Simulation summary

| Compound | Space group | System | Functional | Remark | Result |
|---|---|---|---|---|---|
| bcc Mo(110) / Si-terminated fluorite CoSi2(111) junction | - | bottom layer named first, 15:8 surface-cell coincidence, residual strain ≤ 2.4%, close-packed rows at 5° to those of the preceding crystal | r2SCAN | an idealized interface; a layer is distorted or partly rebuilt | Mo–CoSi₂ interlayer spacing (Mo bottom, CoSi₂ top) 1.75 Å; minimum Mo-Si interatomic distance, lower Mo to upper CoSi₂ 2.40 Å; minimum Mo-Co interatomic distance, lower Mo to upper CoSi₂ 2.64 Å |
| an isolated pair of neutral Na and Sr atoms | - | lowest electronic state found | scalar-relativistic r²SCAN | - | energy of the next electron configuration found above the lowest at 1.8 Å separation 0.35 eV; energy of the next electron configuration found above the lowest at 2 Å separation 0.36 eV; energy of the next electron configuration found above the lowest at 2.2 Å separation 0.28 eV; energy of the next electron configuration found above the lowest at 2.4 Å separation 0.12 eV; energy of the next electron configuration found above the lowest at 2.6 Å separation 0.07 eV; energy of the next electron configuration found above the lowest at 2.8 Å separation 0.25 eV |
| gas-phase dissociation SiHMeCl⁻ → SiMeCl⁻ + H | - | - | ωB97M-V//ωB97X-D3(BJ) | not checked against measurements | energy change on dissociation at 0 K 3.28 eV |
| a-InGaZnO₄ cooled at a rate of 3 × 10¹² K/s | - | O atom (neighbours Zn at 1.94 Å (which has 4 O), Zn at 2.05 Å (4 O), In at 2.19 Å (6 O), Zn at 2.22 Å (5 O); 2.35 Å from the defect) at interstitial H (charge 0; as H on metal; nearest metals Zn at 1.8 Å, Zn at 2.1 Å, In at 2.6 Å, Zn at 2.8 Å and In at 3.1 Å) | r2SCAN | a learned potential made the glass; the structure isn't a minimum in HSE06; this form is never the stable one in HSE06 | integrated s spin density within the atom's PAW sphere 0.003 electrons; p spin population ρp inside the atom's PAW sphere 0.095 electrons |
| amorphous indium gallium zinc oxide with an atomic ratio of In:Ga:Zn = 2:1:1 | - | O atom (bonded to 1 Ga and 2 Zn; 3.48 Å from the defect) at interstitial H (charge +1; as a hydroxyl; nearest metals Zn at 2.4 Å, Ga at 2.5 Å, In at 2.7 Å, Zn at 2.8 Å and Ga at 3.1 Å) | HSE06 on r²SCAN geometries | such values missed their lab check; a learned potential made the glass | ¹⁷O QCC (C_Q) 4.47 MHz |
| a free-standing (-101) film of 8 cation layers cut from monoclinic (P21/c) Hf0.5Zr0.5O2 | - | Hf and Zr in alternate planes, with 3 HCl taken up on each face per 35 Å² cell | r²SCAN on r²SCAN+rVV10 geometries | not checked against measurements | surface energy γ (mean of both faces, relative to the crystal and free HCl at 0 K) -0.22 J m⁻²; E_rel w.r.t. monoclinic P21/c bulk and HCl(g) at 0 K -61.3 meV per cation; reaction energy per HCl taken up by the bare film (negative if exothermic) -1.277 eV |
| elementary step CH₂C(O)CHCHC(CC)CC* + O* → CH₂C(O)CHCC(CC)CC* + OH* on Ru(101̄1) | - | - | harmonic transition-state theory on optB88-vdW//rev-vdW-DF2 | the same calculation in rev-vdW-DF2 missed its lab check on barriers | log₁₀(k1/s⁻¹), forward step, per site with θ = 1 for each adsorbed reactant, T = 200 °C -7.8; log₁₀(k1/s⁻¹), forward step, per site with θ = 1 for each adsorbed reactant, T = 300 °C -4.1; log₁₀(k1/s⁻¹), forward step, per site with θ = 1 for each adsorbed reactant, T = 400 °C -1.5; base-10 logarithm of the per-site reverse rate constant in s⁻¹ at 300 °C and unit coverages 1.3 |
| gaseous In(O2CH)2 | - | name: bis(formato)indium | ωB97M-V//ωB97X-D3(BJ) | - | In 5s character of the excess-electron orbital in the relaxed anion 49 %; O 2p character of the excess-electron orbital in the relaxed anion 25 %; In 5p character of the excess-electron orbital in the relaxed anion 19 %; √⟨r²⟩ of the excess-electron orbital at the anion's equilibrium structure 2.1 Å |
| Al-doped m-Hf₀.₅Zr₀.₅O₂ (P21/c), 6.25 cat% Al, with 1.56% compensating O vacancies | - | no applied stress, one SQS realization with cell contents Hf₁₅Zr₁₅Al₂O₆₃ | LDA | not checked against measurements | shortest edge length of the pseudo-cubic unit cell 5.064 Å; intermediate-length cell edge in the pseudocubic setting 5.121 Å; largest of the three pseudocubic cell lengths 5.227 Å |
| fcc Cu Σ13 (320)[001] symmetric tilt GB with S at the boundary | - | substituted for Cu, areal solute concentration 4.34 atoms/nm² | LAK + Landauer transport | the same calculation in r2SCAN missed its lab check on pure metals' clean boundaries; the solute changed the boundary's structure; may not be converged | solute-induced increase in specific grain boundary resistance 0.629 fΩ m²; specific resistance (resistance × area) 0.749 fΩ m²; electron reflection coefficient R (mean) 46.5 %; Landauer conductance divided by cross-sectional area 0.6214 ×10¹⁵ S/m² |
| CH₂C* dissociation to CHC* + H* over Si-terminated TiSi(210) (lattice constants b < c < a) | - | - | rev-vdW-DF2 | this method missed its lab check | Ea from the adsorbed reactant 1.02 eV |
| monoclinic gallia | - | Ge replacing Ga (GeGa), charge-state-specific ground-state geometry | HSE06 | not checked against measurements | trace of the relaxation volume tensor for q = +1, EF at the VBM -0.8 Å^3; relaxation volume ΔV_rel of the +1 charge state, Fermi energy at the conduction band edge 6.6 Å^3; change in formation energy per unit tensile biaxial strain in the (001) plane for charge state +1 with the Fermi level at the valence band maximum 9 meV/%; rate of change of formation energy with axial tensile strain, stress applied along [100] only, charge +1, electron chemical potential at the valence band maximum -1 meV/% |
| gaseous SiF4(NH3)⁺ | - | doublet, in loosely held pieces, cation of: amminetetrafluorosilicon | ωB97X-D3(BJ) | - | E_ZPE 1.273 eV |
| gas-phase dissociative electron attachment e⁻ + n-C6H14 → nBu + C2H5⁻ | - | parent molecule: hexane | ωB97M-V//ωB97X-D3(BJ) | not checked against measurements | thermodynamic threshold (T = 0 K) 3.97 eV |
| WCl₆ adsorption complex on an isolated two-dimensional MoS₂ single layer | - | non-dissociative adsorption, θ = 0.72 nm⁻² | HSE06-D3//r²SCAN+rVV10 | not checked against measurements | E_slab+ads − E_slab − E_ads,free -0.84 eV |
| amorphous In-Ga-Zn oxide (In:Ga:Zn = 10:1:1) | - | In atom (neighbours O at 2.09, 2.12, 2.15, 2.23 and 2.34 Å; H at 1.86 Å; nearest metal In at 3.19 Å; 1.86 Å from the defect) at interstitial H (charge -1; as H on metal; nearest metals In at 1.9 Å, In at 2.2 Å, In at 2.5 Å, In at 3.4 Å and In at 3.6 Å) | HSE06 ΔSCF on r²SCAN geometries | not checked against measurements; a learned potential made the glass; usually not the lowest form at this charge; includes a lasting rearrangement of the glass; without the cell's charged background, about 0.2 eV higher per unit of positive charge | In 3d XPS binding energy shift vs. the mean over In atoms in the defect-free film -0.61 eV |
| the gas-phase silylation MoOCl4 + Si2H6 → MoO(SiH3)Cl3 + SiH3Cl | - | - | ωB97X-D3(BJ) | - | Mo-Si distance (new bond, first product) 2.56 Å; MBO of the newly formed Mo–Si bond in product 1 0.85; q_Hirshfeld(Mo) in product 1 0.70 e; length of the newly formed Si–Cl bond in the second product 2.05 Å; Mayer bond order of the new Si-Cl bond in the second product 1.13; Hirshfeld charge of the silicon atom in the second product 0.34 e |
| Sr-doped tetragonal (P42/nmc) Hf₀.₅Zr₀.₅O₂ with Sr on 3.12% of cation sites and compensating vacancies on 1.56% of O sites | - | epitaxially strained to the (001) plane of the polar phase at -2% biaxial strain, in its own lowest-energy orientation, single Zr₁₆Hf₁₅SrO₆₃ SQS | PBEsol | not checked against measurements | mean optical dielectric constant 5.32 |
| zinc-blende Ge₀.₅Si₀.₅ | F4̄3m | B replacing Ge (BGe), ordered structure, -1 charge state, defect concentration 1×10²⁰ cm⁻³, electron-phonon scattering neglected | r²SCAN + T-matrix and Boltzmann transport | this method missed its lab check on dopants that give free carriers; the real, disordered material conducts heat much less well | κ_lat at 300 K with the defects modeled as pure mass disorder 83.8 W/(m·K); κ_lat at 300 K with the defect modeled as a pure force-constant perturbation 100 W/(m·K) |
| monoclinic hafnium dioxide | P2₁/c | B at an interstitial site (Bᵢ), N↑ − N↓ equivalent to 1 μB at q = +2 and 0 μB at q = +1, higher-lying local minimum at q = +2 | DD-r²SCAN | one charge is never the lowest (negative U); such values missed their lab check | luminescence band width at 0 K for capture of an electron by the defect with charge +2 0.58 eV |
| second transition state in the aqueous cleavage of the Si-Ge bond of Si(GeH3)(OH)2-GeH3 (a cluster model of SiGe) by water (helped by ethylenediamine) | - | 3 further explicit waters, etchant at 1 mol/L, associative path; at this point: Si-Ge breaks and H transfer | ωB97M-V/SMD//B3LYP-D4 | - | WBI of the Si–Ge bond to the leaving group 0.32; charge of the central Si in Knizia's intrinsic atomic orbital scheme 1.44 e; IAO charge on the leaving Ge -0.28 e |
| the gas-phase dissociation ZrF4⁺ → ZrF3 + F⁺ | - | - | ωB97M-V//ωB97X-D3(BJ) | not checked against measurements | energy change on dissociation at 0 K 10.33 eV |
| gaseous BH2(SiMe3) | - | name: (trimethylsilyl)borane | ωB97X-D3(BJ) | - | Hirshfeld partial charge on boron 0.07 e; Hirshfeld partial charge of each terminal H ligand at the B center -0.06 e; Hirshfeld charge on the trimethylsilyl ligand 0.05 e |
| bcc Mo(111) roughened by a half-monolayer strip of its own atoms between two straight steps | - | step-to-step spacing L ≈ 11.6 Å, 103 Å² periodic surface cell | LAK + Boltzmann transport | the same calculation in r2SCAN missed its lab check | diffusivity of surface scattering, 1 - p (0 if perfectly specular) 0.829; surface-scattering contribution to the resistivity–thickness product per surface, thick-film limit, averaged over current directions 9.85 μΩ cm nm; thick-film resistivity increase times thickness per surface for current along [101̄], parallel to the steps 9.98 μΩ cm nm; surface-induced resistivity increment times thickness, Δρs·d, per surface (thick film, transport along [12̄1], perpendicular to the steps) 9.72 μΩ cm nm |
| gas-phase reaction AlMe(NMe2)2 → Al(NMe2)2 + Me | - | - | ωB97M(2)//PBE0-D3(BJ) | not checked against measurements | BDE_298 356.7 kJ/mol |
| two-HF pathway for Hf–O cleavage in the Hf(OH)₃-OHf(OH)₃ model of HfO₂ in aqueous solution | - | explicit solvation by 3 extra waters, 1 molar etchant in preassociated form, bond from metal to entering group formed first | r²SCAN-D4/SMD//B3LYP-D4 | this method missed its lab check; the metal has fewer neighbors than in many solids, so may react far more easily than its film; the metal may hold too few waters; ωB97M-V's barriers on metals are below measured ones; forms with a further bridge, which can be much lower, were left out | effective activation Gibbs energy at 25 °C (maximum rise above the lowest preceding minimum, reactants included) 53.5 kJ/mol; base-10 logarithm of the per-bond Eyring rate in s⁻¹ at 25 °C and a pre-associated etchant concentration of 1 mol L⁻¹ 3.4 |
| Ti5Si3 | P63/mcm | O migration by the interstitial mechanism, in the fastest direction, along [001], under 1 bar of O2, as if the solution stayed dilute and no compound formed | r²SCAN+rVV10 + harmonic transition-state theory on rescaled r²SCAN geometries and vibrations | not checked against measurements; beyond the dilute limit, so only a formal value | base-10 logarithm of the permeability in atoms per meter per second at 100 °C 60.2; base-10 logarithm of the permeability in atoms per meter per second at 400 °C 40.9; base-10 logarithm of the permeability in atoms per meter per second at 800 °C 32.1 |
| the reaction Al(CH3)2* + RhCl3* → Al(CH3)2Cl* + RhCl2* on Al/Rh-terminated RhAl(110) | - | - | harmonic transition-state theory on optB88-vdW//rev-vdW-DF2 | the same calculation in rev-vdW-DF2 missed its lab check on barriers; close to its periodic image, so may depend on the cell's size; no saddle, as the path falls straight to the products | base-10 logarithm of the per-site reverse rate constant in s⁻¹ at 300 °C and unit coverages 4.8 |
| Si₂H₆ on Ni/Si-terminated NiSi(111) with 2.6 preadsorbed Si atoms per nm² | - | periodic surface cell of 1.16 square nanometres | RPBE//rev-vdW-DF2 | the same calculation in rev-vdW-DF2 missed its lab check on clean surfaces; an adsorbed state may be short-lived; it binds differently on the clean surface | coverage-induced change in adsorption energy from the clean surface (positive if weaker) -0.15 eV |
| gas-phase EI fragmentation CCl₂BrI + e⁻ → [CCl₂Br]⁺ + I + 2e⁻ | - | - | PBE0-D3(BJ)//ωB97X-D3(BJ) | - | thermodynamic threshold (T = 0 K) 9.51 eV |
| rutile GeO2 | P42/mnm | Si on Ge's site next to a vacancy of O, charge 0, atom: O with 1 Si at 1.67 Å and 2 Ge at 1.90 Å, 1.7 Å from the defect | r2SCAN | the vacancy's electrons may be shared out unevenly | ground-state partial charge on oxygen from Bader analysis -1.45 e; O Bader charge variation ΔQ with respect to the perfect lattice -0.16 e |
| organosilicate glass (SiCOH) with CH3/Si = 1/3 (Si₃₀C₁₀O₅₅H₃₀ model) | - | one HCl molecule, most stable location in one simulation box, center-to-nearest-atom distance in undisturbed glass: 2.58 Å, shortest contact: H···O 1.78 Å | r²SCAN on r²SCAN+rVV10 geometries | not checked against measurements; the glass is a bond-switching model | energy of solution from the gas phase (negative if energetically favourable) -0.24 eV |